First-principles data

Ni$_{4}$Y$_{3}$B$_{4}$C$_{3}$ (I4/mmm) by r²SCAN => mean ε2 over 800–2500 nm (interband only, no Drude term) 20
carlinite (thallium(I) sulfide) by r²SCAN+rVV10 => CBM effective mass 0.63 m_e
Sr$_{3}$O$_{6}$As (Cmc2$_{1}$) by r²SCAN => total magnetic moment per atom 0.00 Bohr magnetons per atom
platinum bismuth arsenide Pt$_{6}$Bi$_{2}$As (C2/m) by r²SCAN => Pt 5d partial density of states at the Fermi level per eV per Pt atom 0.63, Bi 6s partial density of states at the Fermi level per eV per Bi atom 0.037, Bi 6p partial density of states at the Fermi level per eV per Bi atom 0.48, As 4s partial density of states at the Fermi level per eV per As atom 0.14, As 4p partial density of states at the Fermi level per eV per As atom 0.44
barium manganese oxide Ba$_{6}$Mn$_{5}$O$_{15}$ (R32) by r²SCAN+U => Pugh's ductility index (B/G) 2.08, longitudinal wave speed c$_{L}$ 5.39 km s⁻¹, transverse sound velocity 2.91 km s⁻¹, mean acoustic wave velocity 3.25 km s⁻¹, T$_{D}$ 397 K, κ$_{ph}$,min 1.0 W/m·K
potassium manganese chromium oxide K$_{3}$MnCrO$_{8}$ (R3m) by r²SCAN => linear pressure coefficient of E$_{g}$ -19.7 meV/GPa, calculated change in band gap per unit volumetric strain 0.61 eV, calculated derivative of the smallest direct gap with respect to ln V 0.56 eV, bulk modulus B 30.8 GPa
BaMg$_{2}$In$_{2}$ intermetallic (I4/mmm) by r²SCAN => imaginary dielectric function ε$_{2}$ (interband only) at 3 eV 12, imaginary dielectric function ε$_{2}$ (interband only) at 5 eV 3.7
GdO$_{4}$I (Pca2$_{1}$) by r²SCAN+rVV10 shifted to the HSE06 gap => static index of refraction (electronic only) 2.10, electronic dielectric constant 4.40, refractive index n (λ = 589 nm) 2.15, zero-frequency electronic birefringence Δn(0) 0.053, birefringence Δn at 589 nm 0.061, V-number 28
Ti4CuAu3 (P4mm) by r²SCAN => per-atom electron population of the occupied Ti(3d) states 2.9, occupied Ti 3d band center relative to the Fermi level -1.49 eV, per-atom electron population of the occupied Cu(3d) states 9.7, occupied Cu 3d band center relative to the Fermi level -3.02 eV, per-atom electron population of the occupied Au(5d) states 9.6, occupied Au 5d band center relative to the Fermi level -5.34 eV
praseodymium nickel phosphide Pr$_{2}$Ni$_{7}$P$_{4}$ (Pmn2$_{1}$) by r²SCAN => average partial charge on praseodymium by Bader partitioning 1.58 e, average partial charge on nickel by Bader partitioning -0.02 e, average partial charge on phosphorus by Bader partitioning -0.76 e
zinc manganese chromium sulfide ZnMnCrS$_{4}$ (Imma) by r²SCAN => calculated bandgap energy 0.00 eV
Sc2MgTiC (P4/mmm) by r²SCAN => mean ε2 over 800–2500 nm (interband only, no Drude term) 21